Computed values

Q: What does HSE06 give for MgBeSe2 in I-42d?
A: The calculated min. direct gap is 3.62 eV and the calculated band gap with SOC is 3.49 eV.